Simulation summary

According to HSE06 on r2SCAN geometries, an O atom (bonded to 3 In and 1 Ga at 1.93 to 2.26 Å) in InGaZnO4 with an amorphous structure (no defects, quench #8) (remark: such values missed their lab check; a learned potential made the glass) has an electric quadrupole coupling constant C_Q of the O-17 nucleus of -2.15 MHz.
According to ωB97M-V//r2SCAN+rVV10, SiHCl3 precursor or reactant on an unpassivated β-Ga2O3(010) surface (coverage 0.73 per nm², reacted: split into SiHCl2 (on Ga and O) and Cl (on Ga), 1 Si-Cl bond opened) (remark: not checked against measurements; the surface is metastable, as it has a lower form; other products may be lower) has an adsorption energy with surface reaction, referenced to the gas-phase molecule (exothermic negative) of -3.42 eV.